Simulation summary

We ran DFT-PBEsol on ordered PbTe0.5S0.5 in P4/mmm and found that its B0 is 50 GPa.
When HfSnSSe3 in P3m1 is calculated with PBE+D3(BJ), the B0 is 36 GPa.
We ran GFN1-xTB (tight binding) on B5P3As2 in R3m and found that its B0 is 160 GPa.
We ran MACE-MPA-0 (machine-learned potential) on Nb3Co3GeSi2 in P-6 and found that its B0 is 207 GPa.
When W2MoO9 in Cmmm is calculated with PET-MAD-S 1.6 (machine-learned potential), the B0 is 167 GPa.
When rock-salt zinc telluride is calculated with MACE-MPA-0 (machine-learned potential), the B0 is 47 GPa. When ZnTe (zincblende, F-43m) is measured, the bulk modulus is 51 GPa.
We ran SevenNet-0 (machine-learned potential) on EuZnAlP2 in P21/m and found that its B0 is 69 GPa.
We ran WC on ordered Mg0.5Zn0.5O in P3m1 and found that its B0 is 131 GPa.
When AlInN2 in R-3m is calculated with DFT-PBEsol, the B0 is 215 GPa.
When Cu3Au-type Ni3Pt is calculated with MACE-MPA-0 (machine-learned potential), the B0 is 213 GPa.
We ran SevenNet-l3i5 (machine-learned potential) on TaAsO in C2/m and found that its B0 is 81 GPa.
We ran DFT (LDA) on BaPbSn2O6 in P4/mmm and found that its B0 is 171 GPa.
We ran rev-vdW-DF2 on Li2AgAl in F-43m and found that its B0 is 50 GPa.
When fcc Ir in Fm-3m is calculated with DFT-r2SCAN, the B0 is 378 GPa. Measurements on it find a bulk modulus of 373 GPa (fcc, 298 K, from elastic constants).
When CuAlCr2S6 in R3 is calculated with MACE-MPA-0 (machine-learned potential), the B0 is 61 GPa.
We ran DFT-PBEsol on cubic HfO2 in Fm-3m and found that its B0 is 272 GPa. In the lab, HfO2 (PbCl2 type, Pnma) shows a bulk modulus of 340 GPa.